DD-RSH-CAM predicts that the point defect Ti_Al in YAG (Y3Al5O12) in Ia-3d (at the 16a Wyckoff position with 6 O nearest neighbours, average distance 1.92 Å) (remark: a charge may not be stable; the carriers may be the host's own; this method missed its lab check) has a lowest stable charge of -2 e.